Simulation summary

NiCr₂GeO₆ (R3), point defect V_{O}× | r2SCAN+U | E_vac (most electronegative element): 5.22 eV | net moment change per monovacancy (ΔM_vac): 0.00 μB
Zr₇B₈N₃ (P-3m1), point defect V_{N}× | r²SCAN | E_vac (most electronegative element): 3.28 eV | net moment change per monovacancy (ΔM_vac): 0.00 μB
Sb₂S₃ (Pnma), point defect V_{S}× | HSE06+D3 | E_vac (most electronegative element): 1.95 eV | net moment change per monovacancy (ΔM_vac): 0.00 μB